Compound & Space group & Theory & Remark & ΔH$_{mix}$ relative to Hf$_3$Rh$_4$In (R-3m) and Ti$_3$Rh$_4$In (R-3m) [meV/atom] \\
\hline
monoclinic HfTi$_2$Rh$_4$In & C2/m, monoclinic & HISS & doubtful: it includes the strain energy of another functional's geometry & 25.3 \\